With rev-vdW-DF2, we obtain for an ordered monolayer of the sulfonic acid C8H18O3S (R-SO3H → RSO3* + ½ H2, R = octyl) on bare (111)-oriented aluminum surface (coverage 4.15 molecules nm⁻², 2 per surface cell) (remark: not checked against measurements; a thicker slab binds a little more weakly) an energy of reaction per attached molecule starting from the unfunctionalised substrate and the gas (negative if downhill) of -2.75 eV and a ΔE$_{rxn}$ per unit area (vs uncoated surface + gas, negative if exothermic) of -11.4 eV/nm².
With optB88-vdW on rev-vdW-DF2 geometries, we obtain for an ordered monolayer of the alcohol C8H18O (R-OH → RO* + H*, R = octyl, H* on a surface anion) on clean α-Al$_2$O$_3$(1$\bar{1}$02) surface (coverage 2.74 molecules nm⁻², 2 per surface cell) (remark: not checked against measurements) an energy of reaction per attached molecule starting from the unfunctionalised substrate and the gas (negative if downhill) of -2.67 eV.
Calculations on an ordered monolayer of the carboxylic acid C12H22O2 (R-COOH → RCOO* + H*, R = undec-10-enyl, H* on a surface anion) on clean (10$\bar{1}$0) facet of AlN (coverage 3.24 molecules nm⁻², 1 per surface cell) with r2SCAN+rVV10 on rev-vdW-DF2 geometries (remark: not checked against measurements) yield an energy of reaction per attached molecule starting from the unfunctionalised substrate and the gas (negative if downhill) of -5.60 eV.
With optB88-vdW on rev-vdW-DF2 geometries, we obtain for an ordered monolayer of the sulfonic acid C12H26O3S (R-SO3H → RSO3* + H*, R = dodecyl, H* on a surface anion) on bare tetragonal SrTiO3(001), SrO-ended (coverage 2.2 molecules nm⁻², 2 per surface cell) (remark: not checked against measurements) an energy of reaction per attached molecule starting from the unfunctionalised substrate and the gas (negative if downhill) of -4.26 eV.
Calculations on an ordered monolayer of the alcohol C10H5F17O (R-OH → RO* + H*, R = 1H,1H,2H,2H-perfluorodecyl, H* on a surface anion) on bare rutile SnO$_2$(110) (coverage 3.11 molecules nm⁻², 2 per surface cell) with r2SCAN+rVV10 on rev-vdW-DF2 geometries (remark: not checked against measurements; sensitive to the slab's thickness) yield an energy of reaction per attached molecule starting from the unfunctionalised substrate and the gas (negative if downhill) of -2.73 eV.
With r2SCAN+rVV10 on rev-vdW-DF2 geometries, we obtain for an ordered monolayer of the alkyne C20H38 (R-C≡CH → RCC* + ½ H2, R = octadecyl) on bare Rh(111) (5.36 molecules per nm², 1 per cell) (remark: not checked against measurements) an energy of reaction per attached molecule starting from the unfunctionalised substrate and the gas (negative if downhill) of -3.57 eV and a work function Φ of the uncoated substrate of 5.25 eV.
With r2SCAN+rVV10 on rev-vdW-DF2 geometries, we obtain for an ordered monolayer of the carboxylic acid C13H23F3O2 (R-COOH → RCOO* + H*, R = 12,12,12-trifluorododecyl, H* on a surface anion) on bare rutile TiO$_2$(110) (coverage 2.61 molecules nm⁻², 1 per surface cell) (remark: not checked against measurements; sensitive to the slab's thickness) an energy of reaction per attached molecule starting from the unfunctionalised substrate and the gas (negative if downhill) of -2.88 eV.